Compound; Functional; Remark; Φ_Bn [eV]; Φ_Bp [eV]
Ti(0001)/BaZrN2(001) contact, coincidence cell 2; r2SCAN+rVV10 with HSE06 band edges; this method failed a lab check: a barrier's change between two metals on one substrate; -0.0753; 2.06
Au(111)/PbTi3O7(001) contact; r2SCAN+rVV10 with HSE06 band edges; this method failed a lab check: a barrier's change between two metals on one substrate; 1.37; 1.92
AuZn(100)/GeAsSe(001) contact; r2SCAN+rVV10 with HSE06 band edges; this method failed a lab check: a barrier's change between two metals on one substrate; 0.752; 1.53
ML PtS2/Rh(100) interface; r2SCAN+rVV10 with HSE06 band edges; "the sheet didn't stay whole; this method failed a lab check: a barrier's change between two contacts, against spectra"; 1.24; 1.41
Imm2 Cu2GeTe3(010) on P-6m2 InSe(0001), fit 2; r2SCAN+rVV10 with HSE06 band edges; this method failed a lab check: a barrier's change between two metals on one substrate; 0.270; 0.831
ScPt(110)/SrS(100) contact; r2SCAN+rVV10 with HSE06 band edges; this method failed a lab check: a barrier's change between two metals on one substrate; 0.533; 2.88
Fm-3m Cu(111) on Pnma BaSi2O5(100); r2SCAN+rVV10 with HSE06 band edges; this method failed a lab check: a barrier's change between two metals on one substrate; 3.02; 3.66
Cr on CdS(0001); r2SCAN with HSE06 band edges; "this method failed a lab check: a barrier's change between two contacts on one III–V crystal; this method failed a lab check: a barrier's change between two nitrides or other such compounds on Si or Ge"; -0.0394; 2.20